F2 Mn2 O1 Se2 Sr2 [I4/mmm], (105) surface plane by DFT-r2SCAN (remark: may be polar) => surface energy 0.81 J/m2
As1 Cd1 Sb1 [I212121], (110) surface plane by r2SCAN+rVV10 (remark: may be polar) => surface energy 0.80 J/m2
Ga [Pnnm], (100) surface plane by DFT-r2SCAN => surface energy 0.50 J/m2 [observed: Ga (Cmce): mean surface energy = 0.77 J/m² (293 K)]
LiYH4 (lithium yttrium hydride) [I41/a], (100) surface plane by DFT-r2SCAN => surface energy 0.67 J/m2
C5 N13 Na9 Sr1 [P4/mmm], (101) surface plane by DFT-r2SCAN => surface energy 0.58 J/m2
Y2Mn3Fe intermetallic [R-3m], (10-11) surface plane by DFT-r2SCAN => surface energy 1.52 J/m2
Dy9 F11 S8 [Imm2], (010) surface plane by r2SCAN+rVV10 => surface energy 0.70 J/m2
Ag1 La1 Mn2 O9 Sr3 [P3], (11-20) surface plane by r2SCAN+U (remark: may be polar) => surface energy 1.00 J/m2
As1 Ga4 Sb3 [I-42m], (211) surface plane by r2SCAN+rVV10 => surface energy 0.78 J/m2
Ba2PtIn2BiAs2 [P3m1], (11-22) surface by r2SCAN+rVV10 (remark: perhaps lowered by a distortion) => surface energy 0.76 J/m2
ErMg2Hg3 intermetallic [P-3m1], (11-20) surface plane by DFT (LDA) => surface energy 0.96 J/m2
As4 Cd1 Ga2 Si1 [I-42m], (102) surface plane by r2SCAN+rVV10 => surface energy 0.80 J/m2
Hf2Nb9Tc [P4/mmm], (110) surface by DFT-r2SCAN => surface energy 2.19 J/m2
TaNiB2 (tantalum nickel boride) [Pnma], (001) surface plane, nonmagnetic calculation by DFT-PBEsol => surface energy 2.84 J/m2
B1 Nb2 Se1 [P63/mmc], (0001) surface plane by DFT-PBEsol => surface energy 1.31 J/m2
Na3Li3Lu4O9 (sodium lithium lutetium oxide) [P21/m], (10-2) surface plane by DFT-r2SCAN => surface energy 1.03 J/m2
Ge1 Li2 P4 Zn3 [P-42m], (111) surface plane by DFT-r2SCAN (remark: may be polar) => surface energy 0.73 J/m2
Bi2Sn3Te6 (bismuth tin telluride) [C2/m], (11-1) surface plane by r2SCAN+rVV10 => surface energy 0.32 J/m2
MnAg3 [Cmmm], (100) surface by DFT-r2SCAN => surface energy 1.13 J/m2
KVCl6 (potassium vanadium chloride) [C2/c], (20-3) surface plane by r2SCAN+rVV10 (remark: perhaps lowered by a distortion) => surface energy 0.22 J/m2
As1 Ge2 Mg4 Ni6 O16 [C2/m], (20-1) surface plane by DFT-r2SCAN => surface energy 1.38 J/m2
Tl3VSe4 (thallium vanadium selenide) [I-43m], (411) surface plane by DFT-r2SCAN (remark: perhaps lowered by a distortion) => surface energy 0.21 J/m2
SrIn2O4 (strontium indium oxide) [Fd-3m], (100) surface plane by DFT-r2SCAN (remark: may be polar) => surface energy 1.45 J/m2
VTc6Ge (vanadium technetium germanide) [P-6m2], (10-10) surface plane by DFT-r2SCAN => surface energy 2.11 J/m2
CaCu4Au intermetallic [P-6m2], (0001) surface plane by DFT-r2SCAN => surface energy 1.33 J/m2
GaO (gallium oxide) [Aea2], (122) surface plane by DFT-r2SCAN => surface energy 1.25 J/m2
CuAsTeSe [P21/m], (10-1) surface by DFT-r2SCAN (remark: perhaps lowered by a distortion) => surface energy 0.16 J/m2
CuMgS2 (copper magnesium sulfide) [R3m], (0001) surface plane by DFT-r2SCAN => surface energy 0.55 J/m2
Sb3 Se6 Y1 [P21/m], (001) surface plane by DFT-r2SCAN => surface energy 0.11 J/m2
La3BiO7 (lanthanum bismuth oxide) [Cmcm], (101) surface plane by DFT-r2SCAN => surface energy 0.81 J/m2
N5 P1 Si2 Zn1 [Cm], (100) surface plane by DFT-r2SCAN (remark: may be polar) => surface energy 2.28 J/m2
Pb2ZrTiO6 (lead zirconium titanium oxide) [P4mm], (101) surface plane by DFT-r2SCAN => surface energy 0.99 J/m2